PET-MAD, in a cluster expansion on structures that the potential relaxed and DFT didn't run on wurtzite-derived orthorhombic zinc tin nitride (No. 33), pair: Sn Zn finished: disordering temperature by a learned potential's cluster expansion = 1940 K, temperature of full disorder by a learned potential's cluster expansion = 2000 K, share of antisites at 1000 K by a learned potential's cluster expansion = 0.0 %, ordering energy by a learned potential's cluster expansion = 108 meV per atom